tetragonal Sr$_4$ZrTi$_3$O$_{12}$ [I4mm, no. 107] by HSE06 -> net magnetization 0.0 Bohr magnetons per atom